Calculated properties

At the WC level, monoclinic HgZnCd₂Se₂Te₂ in Cm (remark: doubtful: it includes the strain energy of another functional's geometry) shows a ΔH_mix relative to CdZnSeTe (R3m) and CdHgSeTe (R3m) of -1.456 meV per atom.